Calculated properties

amorphous oxide with a metal composition of In:Ga:Zn = 2:3:1, 24 In atoms, undefected host, quenched structure no. 3
functional: r2SCAN
remark: not checked against measurements; a learned potential made the glass
SD over atoms of the In 1s chemical shift (initial state): 0.31 eV
minimum initial-state In 1s binding energy shift relative to the mean: -0.53 eV
highest In 1s binding energy shift from the atoms' average in the initial-state approximation: 0.67 eV